According to PBE0-D3(BJ)//ωB97X-D3(BJ), the gas-phase dissociative electron attachment e⁻ + InMe3(PMe3) → InMe3⁻ + PMe3 (remark: not checked against measurements) has a thermochemical reaction threshold ΔE(0 K) of 0.54 eV.

At the RPBE ΔSCF on r2SCAN+rVV10 geometries level, a C atom (bonded to H, N and 2 C; one of 2 alike) of intact adsorbed SiH3(NiPr2) on bare RuAl(110) (coverage 1.00 per nm²) (remark: not checked against measurements; at best metastable, as a reacted form is lower) shows a core-level C 1s binding-energy shift (relative to C bonded to H, N and 2 C in gaseous SiH3(NiPr2), after adding the adsorbate-free surface's work function) of -0.87 eV.

At the transition-state theory on r2SCAN+rVV10 level, MoO2Cl2 adsorbed on a full inhibitor layer of (dimethylamino)trimethylsilane (bound by SiMe3(NMe2) + H* → SiC3H9* + C2H7N; 2.7 per nm²), less one molecule per cell, on amorphous MoO3, OH coverage 4.1 nm⁻² (native MoOx model) (1.46 nm² periodic slab, gas held at 10 Pa) (remark: not checked against measurements; one patch of a glass that a learned potential made; with estimated vibrations) shows a lg θeq for molecular adsorption at 400 °C, with no reactions considered of -6.9.

At the PBE0-D3(BJ)//ωB97X-D3(BJ) level, dissociative electron attachment to gas-phase CHClI yielding Cl⁻ and CHI (remark: not checked against measurements; a ground state's spin is unsure) shows a thermochemical reaction threshold ΔE(0 K) of 0.46 eV.

According to r2SCAN + defect scattering theory, off-center Cl on the Cu site in AlCu [#12] (Cu 2a site, β = 125°) (remark: not checked against measurements) has a Tr(Δρ0)/(3c) (c → 0) of 18.3 μΩ cm per at.%, an a-axis residual resistivity per atomic percent in the dilute limit of 22.2 μΩ cm per at.%, a b-axis residual resistivity per atomic percent in the dilute limit of 13.7 μΩ cm per at.% and a specific residual resistivity along the c axis (dilute limit) of 17.6 μΩ cm per at.%.

At the r²SCAN level, Zn/Ge co-substituted wurtzite GaN with cation-site fractions of 8.33% Zn and 8.33% Ge (fully relaxed Ga40Zn4Ge4N48 supercell, one special quasi-random structure) (remark: not checked against measurements) shows a square of the thickness-mode electromechanical coupling factor kt of 1.2 %.

According to PW6B95-D3(BJ)//ωB97X-D3(BJ), the gas-phase reaction Ni(acac)2 + AlH3 → NiH(acac) + AlH2(acac) (acac: acetylacetonate) (remark: not checked against measurements; a ground state's spin is unsure) has an enthalpy of the activated complex at 298 K relative to the separated-reactant asymptote (triplet route, elementary step 2 of 2) of -152.6 kJ/mol.

According to HSE06 (partly with r2SCAN force constants) + T-matrix and Boltzmann transport, C on Al's site in zinc-blende AlAs [F-43m] (neutral, 1 unpaired electron, 1e20 defects/cm³) (remark: the same calculation in r2SCAN missed its lab check; leaves out scattering by the defect's spin or reorientation; the change in the bonds probably reaches beyond the atoms calculated; from a small supercell, whose images affect the defect strongly) has a reduction in lattice thermal conductivity at 300 K of 46 % and a defect contribution to the thermal resistivity at 300 K of 8.4 m K/kW.

At the HSE06 ΔSCF on r2SCAN geometries level, an In atom (neighbours O at 2.09, 2.13, 2.21, 2.22 and 2.40 Å; H at 2.00 Å; nearest metal In at 3.35 Å; 2.0 Å from the defect) at interstitial H (charge -1; as H on metal; nearest metals In at 2.0 Å, In at 2.0 Å, In at 2.6 Å, In at 2.8 Å and In at 3.4 Å) in In2O3 in the amorphous state (remark: not checked against measurements; a learned potential made the glass; usually not the lowest form at this charge; without the cell's charged background, about 0.2 eV higher per unit of positive charge) shows an EB(In 3d) − ⟨EB(In 3d, defect-free film)⟩ of -0.30 eV.

According to r2SCAN molecular dynamics, one impact of a neutral 50 eV Ar atom on clean (111)-oriented copper surface (normal incidence, aimed 0.1 Å from the center of the widest gap in the top layer, impact parameters 1.36 and 1.47 Å to two top-layer Cu atoms, slab temperature 0 K, depth measured from the topmost host atom (negative above it)) (remark: one trajectory, not a mean) has a ΔE_pot at 393.1 fs of 15.24 eV.

According to ωB97M-V/C-PCM//B3LYP-D4 with no outer waters and a literature proton hydration energy, the aqueous acid–base equilibrium [Hg(OH)2(H2O)] ⇌ H⁺ + [Hg(OH)3]⁻ (remark: the same calculation in ωB97M-V/SMD missed its lab check) has an acid dissociation exponent at 25 °C of 21.5.

At the ωB97X-D3(BJ) level, gaseous IrMe3⁻ (doublet, anion of: trimethyliridium) shows a zero-point energy correction of 2.834 eV.

According to PBE0-D3(BJ)/SMD//B3LYP-D4, water-induced rupture of the Ge–Ge bond in the model SiGe cluster GeH(SiH3)2-GeH3 in aqueous medium (direct mechanism in pure water, no adduct, 3 extra explicit H2O) (remark: this method missed its lab check; the change with temperature is unreliable; ωB97M-V's barriers for Ge and SiGe are far above those from measured etch rates) has a log10(k_Eyring/s⁻¹) per bond at 80 °C in pure water of -15.7 and a log10(k_Eyring/s⁻¹) per bond at 160 °C in pure water of -11.8.

According to optB88-vdW//rev-vdW-DF2, the decomposition of surface-bound CH3CH2CH to surface-bound CH3CH2C and hydrogen adatom on Ru(10-15) (remark: the same calculation in rev-vdW-DF2 missed its lab check) has a transition-state energy relative to the adsorbed reactant of 0.25 eV.

According to LAK on r2SCAN geometries, InAs (F-43m) at a substitutional Sn doping level of 2.8×10²⁰ cm⁻³ (In-site dopant fraction x = 1.56%) (non-SOC calculation, ordered array of charge-neutral dopants, undoped r2SCAN+rVV10 cell parameters) (remark: the same calculation in HSE06 missed its lab check) has a Burstein–Moss shift of the undoped host at the same electron concentration in the rigid-band approximation of 1.153 eV, an optical effective mass of the undoped host in the rigid-band approximation at the same electron concentration of 0.242 m_e and an unscreened plasma frequency ħω_p (rigid-band model of the undoped host, same electron density) of 1.26 eV.

According to GGA-PBEsol, polar o-HfO2 co-doped on the cation sublattice with Al (6.25%) and Nb (6.25%) (fully relaxed Hf28Al2Nb2O64 supercell, one special quasi-random structure) (remark: not checked against measurements) has a direction-averaged optical permittivity of 5.19.

At the r2SCAN with spin–orbit coupling level, GeLuRh [#62] (relaxed using the r2SCAN functional, b the shortest axis and c the longest) shows a G/A (ballistic) across (001) of 0.256 ×10¹⁵ S/m², a G/A (ballistic) across (100) of 0.250 ×10¹⁵ S/m², a G/A (ballistic) across (010) of 0.365 ×10¹⁵ S/m², a G/A (ballistic) across (110) of 0.338 ×10¹⁵ S/m², a G/A (ballistic) across (101) of 0.277 ×10¹⁵ S/m² and a G/A (ballistic) across (011) of 0.360 ×10¹⁵ S/m².

According to r2SCAN+rVV10, originally adsorbate-free Ge(100) with buckled dimer rows in p(2×2) order, with 3.1 HCl nm⁻² added by adsorption (cell area 1.28 nm²) (remark: this method missed its lab check on level shifts) has an energy of the slab's highest occupied electronic state, with the vacuum level at zero of -5.94 eV and a conduction band minimum of the slab relative to vacuum of -4.54 eV.

At the r2SCAN+rVV10 level, Mg in place of Al paired with O in place of N at the 180° domain wall on (21-30) in wurtzite AlN (an IDB* with a kink every 2½ cells, whose step moves those kinks, charge 0, defect at (0.333, 0.667, 0) and (-0.333, 0.333, 0) of the non-polar parent's cell, one defect per 82 Å² of wall) (remark: not checked against measurements) shows an overall DW propagation barrier across the defect site (easier direction) of 1.237 eV, an overall energy barrier for the domain wall to pass the defect, harder direction of 1.270 eV and an intrinsic domain-wall motion barrier (no defect) for the same wall area of 1.025 eV.

At the r2SCAN ΔSCF on r2SCAN+rVV10 geometries level, a surface Zn atom (bonded to H and 3 O; 1.7 Å below the adsorbate-free surface's top heavy atom) beside intact adsorbed SiHMe3 on InGaZnO4 (amorphous, bare surface) (surface coverage 0.86 nm⁻²) (remark: its lab check passed, but had no case like this; one small patch, and a learned potential made the glass; at best metastable, as a reacted form is lower) shows a ΔEB(Zn 2p3/2) relative to the substrate line of 0.51 eV, a ΔBE_initial(Zn 2p3/2) vs. substrate peak of 0.62 eV and a final-state term of ΔEB(Zn 2p3/2) relative to the substrate peak of -0.11 eV.

According to HSE06-D3(BJ)//r2SCAN+rVV10 with a CCSD(T) cluster correction, the etch step H2O2(g) → H2O (near the surface, with no covalent bond to it) + O (on its neighbour Si and the site's own Si), with the surface's Si-Si (the named bond) parted (the first reaction of H2O2 near the Si-Si back bond of (*Si)SiF3; once the site has reacted with 2 HF) on Si(100)-(2×1) passivated with one H per dimer atom (two per dimer) (cell area 1.18 nm²) (remark: not checked against measurements) has an adsorption energy E_ads prior to reaction, with negative values for exothermic adsorption of -0.30 eV and a product energy with respect to the separated reactants of -5.87 eV.

At the rev-vdW-DF2 level, ring-C6 adsorbed on Co/Si-terminated CoSi(100) (ring-C6: a ring of bare carbon atoms) (remark: the surface itself rearranges) shows a shortest C-Si distance (adsorbate C, surface Si) of 1.87 Å, a shortest C-Co distance (adsorbate C, surface Co) of 1.84 Å and a longest carbon-carbon bond length in the adsorbate of 1.46 Å.

At the RPBE on rescaled rev-vdW-DF2 geometries level, stepped Rh(211) with one Rh atom at a depth of 0.7 Å replaced by I (I displaced from the lattice site after relaxation) (remark: the same calculation in rev-vdW-DF2 missed its lab check on pure metals; metastable, as the impurity lies lower away from the site) shows a formation energy of substitutional I on the Rh site relative to HI(g) − 1/2 H2(g) and Rh(s) of -0.66 eV and an impurity segregation energy, E(this site) − E(same site type 4.5 Å deep) of -3.58 eV.

According to r²SCAN, wz-AlN with Zr and compensating vacancies on 6.25% and 2.08% of the cation lattice sites, respectively (single-domain (0001) epitaxial film, +1% biaxial strain, alloy modeled by one Al44Zr3N48 SQS) (remark: not checked against measurements) has a piezoelectric stress constant e33 of 2.21 C/m², a piezoelectric stress constant e31 of -0.53 C/m², a piezoelectric stress constant e15 of -0.20 C/m² and an e31,f of -1.34 C/m².